Computed values

## NiSi(010) (clean surface, Pnma indexing, b = shortest axis), surface Ni atom (bonded to 4 Si, and to Cl of the adsorbate; 0.1 Å above the adsorbate-free surface's top heavy atom; one of 2 alike) beside intact adsorbed PCl3, coverage 0.89 per nm²
RPBE ΔSCF on r²SCAN+rVV10 geometries results
remark: its lab check passed, but had no case like this; the thin slab distorts; the surface is metastable, as it has a lower form; its calibration, in a metal, may not carry over; at best metastable, as a reacted form is lower
core-level Ni 2p3/2 binding energy (from the Fermi level, calibrated to one measured line): 852.91 eV